Crystal	System	Method	Remark	I_IR per cell (E ⊥ surface) [km/mol]
hydroxylated α-cristobalite SiO₂(101) (single silanols, 4.9 OH/nm²)	band of the antisymmetric N-C stretch of CH2 bonded to C and N (mixed with the rock of CH3 bonded to C; rock of CH2 bonded to C and N; one mode per cell) at the reacting site after the step O-SiMe3* + SiH2(NEt2)2 → O-SiH2(NEt2)* + SiMe3(NEt2) (earlier: SiMe3(NMe2) binds at O-H and loses NMe2 as HNMe2), cell area 1.6 nm²	rev-vdW-DF2	not checked against measurements; the product may have lower forms	62